{"compound": "Ag2CuIn", "space_group": "Pmn21", "method": "r²SCAN", "calculated energy band gap [eV]": 0.00}
{"compound": "TaSi5Ge6", "space_group": "P-4m2", "system": "at 2 GPa", "method": "GGA-PBEsol", "density of states within about 0.4 eV of the Fermi energy [states/eV per atom]": 0.323}